Computed values

Compound  Case  Functional  Shortest Cl(adsorbate)-Ti(surface) bond length [Å]
MoCl<sub>5</sub> adsorbed on the clean TiN(100) surface  associative (non-dissociative) adsorption at 0.86 nm⁻²  vdW-DF2  2.48